Computed values

According to PBEsol on HSE06 geometries, a Fe substitutional on In in bixbyite In2O3 in Ia-3 (charge +2, spin 3/2, on the In site with 6 O at a mean 2.18 Å, about S6 symmetry, nucleus: In with 6 O at 2.17 to 2.23 Å, 5.07 Å from the atom with the most spin, mean of 6 alike) (remark: the isotropic part lacks core polarization) has an isotropic part of the ¹¹⁵In hyperfine interaction of -2.16 MHz and a ¹¹⁵In dipolar hyperfine coupling T (A∥ = A_iso + 2T) of 0.11 MHz. According to hybrid DFT (HSE06), Al on Ga's site next to a vacancy of Ga in InGaZnO4 in P2/m (Ga and Zn ordered in rows, charge -2, spin 1/2, about Cs symmetry, nucleus: In with 6 O at 2.16 to 2.24 Å, 3.08 Å from the atom with the most spin) (remark: the isotropic part lacks core polarization) has an isotropic part of the ¹¹⁵In hyperfine interaction of -15.1 MHz and a ¹¹⁵In dipolar hyperfine coupling T (A∥ = A_iso + 2T) of -0.67 MHz.